Simulation summary

crystal	case	functional	Pb vacancy formation energy with RPA correction [eV]
fcc Pb	V$_{\mathrm{Pb}}$[0]	r²SCAN+rVV10 with the RPA's correction	0.78